Calculated properties

We ran MS-B86bl on Pb4HgS3Se2 (R3m) and found that its E_f is -0.33 eV atom⁻¹. When YHf2N3 (P-3m1) is calculated with mBEEF, the E_f is -1.88 eV atom⁻¹.